Calculated properties

| Compound | Case | Theory | Least positive Hirshfeld charge at a single C center [e] | Most positive Hirshfeld charge on a single C atom [e] | F partial atomic charge (Hirshfeld) [e] |
|---|---|---|---|---|---|
| gaseous C2F⁻ | singlet, anion of: fluoroethynyl radical | ωB97X-D3(BJ) | -0.63 | -0.25 | -0.12 |